Simulation summary

Cu in Fm-3m, Si_Cu–S_Cu defect pair, d = 5.24 Å vs 5.05 Å on the ideal lattice, 1 host neighbor in common, 108-site cell by r2SCAN -> minimum S-Cu distance 2.44 angstrom, off-centre shift of sulfur relative to its lattice site 0.15 angstrom